{"formula": "CoZrSi", "sg": "Pnma", "case": "(0 0 1) slab, 7.0 Å thin film", "xc": "HSE", "E_vac − E_F [eV]": 3.24}
{"formula": "PdNi2B", "sg": "Cmcm", "case": "Cl substituting for B, 1 in 6", "xc": "PET-MAD-S 1.6 (machine-learned potential)", "energy of substitution [eV]": 2.60}
{"formula": "Cs4H2FBr", "sg": "Pmmm", "xc": "HSE", "CBM effective mass [mₑ]": 0.67}
{"formula": "La2NSeF", "sg": "C2/m", "case": "(1 1 0) slab, 11.4 Å thin film", "xc": "HSE", "average nearest-neighbor distance [Å]": 2.455, "z_max − z_min of the slab's atomic positions [Å]": 10.62, "shortest interatomic distance [Å]": 2.134}
{"formula": "PtFeO2", "sg": "R-3m", "case": "(11-20) surface, 6.9 Å film", "xc": "WC", "computed E_gap [eV]": 0.00}
{"formula": "MoW5", "sg": "P4/mmm", "case": "(1 1 0) slab, 8.9 Å thin film", "xc": "HSE", "E_vac − E_F [eV]": 4.96}
{"formula": "Hf4IrAu", "sg": "P4/mmm", "case": "(110) surface, 6.8 Å film", "xc": "r²SCAN", "average nearest-neighbor distance [Å]": 2.794, "z_max − z_min of the slab's atomic positions [Å]": 4.557, "shortest interatomic distance [Å]": 2.705}
{"formula": "CoNi", "sg": "Pnma", "case": "(010) surface, 7.9 Å film", "xc": "PET-OMat-S (machine-learned potential)", "surface energy per unit area [J m⁻²]": 2.10}
{"formula": "Nb6WCN6", "sg": "Cm", "case": "P substituting for N (site 3 of 6), 1 in 12", "xc": "HISS", "N(E) within ~0.4 eV of E_F [states/eV per atom]": 0.048}
{"formula": "AlB2P3", "sg": "P3m1", "xc": "GGA-PBEsol", "computed energy of the lowest unoccupied state relative to the highest occupied state [eV]": 0.029}
{"formula": "ordered Cd0.5Hg0.5S", "sg": "Fdd2", "xc": "GGA-PBEsol", "remark": "doubtful: the gap is so narrow that the bands may be inverted", "harmonic average of the effective mass of holes over crystal directions [mₑ]": 0.082}
{"formula": "Zn3Pd2Ti", "sg": "P4mm", "case": "(1 1 0) slab, 9.0 Å thin film", "xc": "BEEF-vdW", "spin polarization P close to the Fermi level [%]": 11.44, "highest spin moment of any atom [μB]": 0.775}